DFT results

Within RPBE on rescaled r2SCAN geometries, cleavage fracture on a (100) plane decorated with Nb_Ti substitutional defects in TiN (space group No. 225) (2.79 Nb/nm² (1 per 4 in-plane primitive cells), charge-neutral cell, cleaved between planes 2.12 Å apart, Ti and N in the outermost layer of both faces) (remark: not checked against measurements) is found to have a W_sep(with Nb) − W_sep(pure) per Nb atom for rigid cleavage of 0.06 eV, a rigid-block cohesive strength estimated at the separation of maximum traction in r2SCAN of 27.5 GPa and a relative shift of the maximum traction from the pure-crystal value, estimated at the opening of maximum traction in r2SCAN of 2.0 %.